At the GGA-PBE level, the (100) face of VO2(R) (6.8 Å film) (remark: doubtful: it includes the strain energy of another functional's geometry) shows a surface formation energy of 0.6 J m⁻².
At the PET-OMat-S (machine-learned potential) level, the (10-10) face of MoAl5 in #182 (12.7 Å film) shows a surface formation energy of 1.9 J m⁻².